| Crystal | Symmetry | Theory | Remark | Energy of mixing from WAlO4 and WAlS4 in the P21/c structure [meV/atom] |
|---|---|---|---|---|
| WAlS₃O | P1̄ | r2SCAN | doubtful: the cell and its end members may not have kept one structure | 171.3 |